DFT results

With r2SCAN+rVV10, we obtain for the etch step (*Si)SiF3 + H(g) → *Si• + SiHF3(g) (H• breaking the last Si-Si back bond; once the site has reacted with 2 F2) on F-terminated Si(111) with one F per top-layer Si atom (periodic surface cell, 1.15 nm² in area) (remark: not checked against measurements; an adsorbed atom starts beneath the surface) an adsorption energy before reaction (negative if bound) of -0.04 eV, an overall reaction energy, separated reactants to separated products of -2.03 eV, a reaction energy from the separated reactants to the adsorbed products, before desorption of -2.40 eV and an E_des(product) of 0.37 eV.
With ωB97M-V//r2SCAN+rVV10, we obtain for the etch step (*O)3Si(OH) + HF(g) → (*O)2SiF(OH) + *OH (HF breaking the Si-O back bond, with a neighbouring group of the surface as the proton's relay) on amorphous SiO2 with 4.1 OH per nm² (at a site where one Si atom starts bonded to O at 1.60, O at 1.63, O at 1.64, O at 1.64 Å, 1.45 nm² cell) (remark: not checked against measurements; one patch of a glass that a learned potential made; one site of one small amorphous model; the surface is metastable, as it has a lower form) an adsorption energy before reaction (negative if bound) of -0.59 eV.